Simulation summary

1. Th3SnO7 in P4/nmm: DD-r2SCANH with spin-orbit coupling DD-r2SCANH minimum direct gap minus fundamental gap 0.47 eV
2. tetragonal Hg2CdZnS4 in I-42m: DD-r2SCANH with spin-orbit coupling DD-r2SCANH minimum direct gap minus fundamental gap 0.00 eV
3. olivine-type CaYGaO4 in Pnma: DD-r2SCANH with spin-orbit coupling DD-r2SCANH minimum direct gap minus fundamental gap 0.00 eV
4. tetragonal LiInO2 (lithium indate) in I41/amd: DD-r2SCANH with spin-orbit coupling DD-r2SCANH minimum direct gap minus fundamental gap 0.72 eV
5. Cs2HgCl4 in Pnma: DD-r2SCANH with spin-orbit coupling DD-r2SCANH minimum direct gap minus fundamental gap 0.00 eV
6. LiAsTeO6 in P42nm: DD-r2SCANH with spin-orbit coupling DD-r2SCANH minimum direct gap minus fundamental gap 0.00 eV
7. tetragonal thallium indium selenide in I4/mcm: DD-r2SCANH with spin-orbit coupling DD-r2SCANH minimum direct gap minus fundamental gap 0.00 eV
8. rhombohedral HgSn(BO3)2 in R-3: DD-r2SCANH with spin-orbit coupling DD-r2SCANH minimum direct gap minus fundamental gap 0.23 eV
9. cubic CdSeS in P213: DD-r2SCANH with spin-orbit coupling DD-r2SCANH minimum direct gap minus fundamental gap 0.24 eV
10. BaLuCdPSe2 in Cmcm: DD-r2SCANH with spin-orbit coupling DD-r2SCANH minimum direct gap minus fundamental gap 0.18 eV
11. hexagonal GaO (gallium(II) oxide) in P63/mmc: DD-r2SCANH with spin-orbit coupling DD-r2SCANH minimum direct gap minus fundamental gap 0.07 eV
12. orthorhombic BeSiN2 (beryllium silicon nitride) in Pca21: DD-r2SCANH DD-r2SCANH minimum direct gap minus fundamental gap 0.00 eV
13. orthorhombic LaInS3 in Pnma: DD-r2SCANH with spin-orbit coupling DD-r2SCANH minimum direct gap minus fundamental gap 0.00 eV
14. monoclinic Li2Ba2SrCaSi2N6 in C2/c: DD-r2SCANH with spin-orbit coupling DD-r2SCANH minimum direct gap minus fundamental gap 0.10 eV
15. cubic lutetium digermanate: DD-r2SCANH with spin-orbit coupling DD-r2SCANH minimum direct gap minus fundamental gap 0.19 eV
16. orthorhombic CsK2VSe4 in Pnma: DD-r2SCANH with spin-orbit coupling DD-r2SCANH minimum direct gap minus fundamental gap 0.00 eV
17. Sc2SiO5 in P21/c: DD-r2SCANH DD-r2SCANH minimum direct gap minus fundamental gap 0.24 eV
18. Li3CaYSiN4 in C2/m: DD-r2SCANH with spin-orbit coupling DD-r2SCANH minimum direct gap minus fundamental gap 0.22 eV
19. trigonal YCdPSe in P3m1: DD-r2SCANH with spin-orbit coupling DD-r2SCANH minimum direct gap minus fundamental gap 0.71 eV
20. cubic Ra2ZnTeO6 in Fm-3m: DD-r2SCANH with spin-orbit coupling DD-r2SCANH minimum direct gap minus fundamental gap 0.04 eV
21. triclinic MgHgGeSiAsP3 in P1: DD-r2SCANH with spin-orbit coupling DD-r2SCANH minimum direct gap minus fundamental gap 0.01 eV
22. orthorhombic LiCu2PS4 in Pmn21: DD-r2SCANH with spin-orbit coupling DD-r2SCANH minimum direct gap minus fundamental gap 0.08 eV
23. monoclinic TiWO5 in C2/m: DD-r2SCANH with spin-orbit coupling DD-r2SCANH minimum direct gap minus fundamental gap 0.65 eV
24. cubic antimony sesquioxide: DD-r2SCANH with spin-orbit coupling DD-r2SCANH minimum direct gap minus fundamental gap 0.23 eV
25. orthorhombic YInSe3 in Cmc21: DD-r2SCANH with spin-orbit coupling DD-r2SCANH minimum direct gap minus fundamental gap 0.00 eV
26. monoclinic CdP2H in P21/c: DD-r2SCANH with spin-orbit coupling DD-r2SCANH minimum direct gap minus fundamental gap 0.21 eV
27. monoclinic MgSnI4 in P21/m: DD-r2SCANH with spin-orbit coupling DD-r2SCANH minimum direct gap minus fundamental gap 0.12 eV
28. orthorhombic Rb3BAs2 in Immm: DD-r2SCANH with spin-orbit coupling DD-r2SCANH minimum direct gap minus fundamental gap 0.40 eV
29. alpha-lithium aluminium oxide in R-3m: DD-r2SCANH DD-r2SCANH minimum direct gap minus fundamental gap 0.10 eV
30. tetragonal CaCu2O2 in I41/amd: DD-r2SCANH with spin-orbit coupling DD-r2SCANH minimum direct gap minus fundamental gap 0.00 eV
31. alpha-lithium metagallate: DD-r2SCANH with spin-orbit coupling DD-r2SCANH minimum direct gap minus fundamental gap 0.21 eV
32. monoclinic Ba2Ca3Si2N6 in C2/m: DD-r2SCANH with spin-orbit coupling DD-r2SCANH minimum direct gap minus fundamental gap 0.29 eV